DFT results

## Ca2LaYGa4Si4 in C2/m, #12
WC results
remark: doubtful: it includes the strain energy of another functional's geometry
formation energy: -0.59 eV per atom

## GaIn2AlN4 in I4/mmm
MACE-MPA-0 (machine-learned potential) results
formation energy: -0.04 eV per atom

## Ta3W2Mo in Cmmm, #65
TM results
remark: doubtful: it includes the strain energy of another functional's geometry
formation energy: -0.12 eV per atom

## TaNb2Se6H3 in Cm, #8, Cm ordering, 33% unlike pairs
DFT-LDA results
remark: doubtful: it includes the strain energy of another functional's geometry
formation energy: -0.87 eV per atom

## Rb2SrCdP2 in P-4m2, #115
PET-OMAD-S (machine-learned potential) results
formation energy: -0.54 eV per atom

## ordered CaHf0.5Zr1.5Ir2 in C222, #21
HSE results
remark: doubtful: it includes the strain energy of another functional's geometry
formation energy: -0.82 eV per atom

## Co2NiSi2 in R3m
HSE results
formation energy: -0.21 eV per atom

## In2PSb in P3m1
GGA-PBEsol results
formation energy: -0.08 eV per atom